Computed values

compound & symmetry & system & experiment & method & remark & calculated band gap [eV] \\
\hline
MgAl10O16 & R3m & - & - & DD-RSH-CAM & - & 8.72 \\
chalcopyrite silver selenogallate & - & - & band gap = 1.83 eV (chalcopyrite, 300 K) & r²SCANh & - & 1.46 \\
chalcopyrite CGSe & I-42d, no. 122 & - & band gap = 1.65 eV (chalcopyrite, 298 K) & HSE06 & - & 1.39 \\
BiSn$_{7}$O$_{16}$ & Immm, no. 71 & - & - & r²SCANh & - & 0.00 \\
AgAl$_{3}$As$_{2}$Se$_{2}$ & P-4m2, no. 115 & - & - & DD-RSH-CAM with spin-orbit coupling & - & 2.40 \\
La$_{3}$BiO$_{6}$ & R-3, no. 148 & - & - & r²SCANh & - & 3.76 \\
Cu$_{2}$MgGeSe$_{4}$ & I-42m, no. 121 & - & - & HSE06 & - & 1.22 \\
Ag$_{2}$ZnGeTeS$_{3}$ & P1, no. 1 & - & - & G0W0 with spin-orbit coupling & - & 1.91 \\
TlGa28Al3O48 & P1 & - & - & r²SCANh & - & 3.87 \\
ZrFeCo & Imma, no. 74 & spin polarization neglected & - & r2SCAN & - & 0.00 \\
Ag$_{24}$TeS$_{7}$F$_{8}$ & R3, no. 146 & - & - & evGW0 & - & 1.01 \\
rock-salt PbSe & Fm-3m & - & band gap = 0.28 eV (direct) & HSE06 & - & 0.72 \\
HgCdPI & Pmma, no. 51 & - & - & HSE06 & - & 2.38 \\
Tl$_{2}$HgSiSe$_{4}$ & I-42m, no. 121 & - & - & r2SCAN & - & 1.22 \\
PaSbO$_{5}$ & C2/c, no. 15 & - & - & HSE06 & - & 4.46 \\
ScInS3 & Cmc21 & - & - & DD-RSH-CAM with spin-orbit coupling & - & 3.20 \\
C4H2O3 & P212121 & - & - & HSE06 & - & 4.33 \\
LaEuN$_{2}$ & R-3m, no. 166 & - & - & r²SCAN+rVV10 & - & 0.00 \\
β-NaFeO2-type magnesium silicon nitride & - & - & band gap = 5.6 eV (X-ray emission and absorption) & HSE06 & - & 5.60 \\
LiNbTeO6 & R3 & - & - & HSE06 & - & 3.93 \\
NiSn7Ge16O48 & C2 & - & - & HSEsol & - & 2.73 \\
Zr$_{5}$Si$_{2}$Sb$_{2}$ & Cmce, no. 64 & - & - & r2SCAN & - & 0.00 \\
Cu2ZnSiTe3S & Cm & - & - & HSE06 & - & 1.11 \\
BaTbAgS$_{3}$ & C2/m, no. 12 & - & - & HSE06 & 4f levels left out & 1.87 \\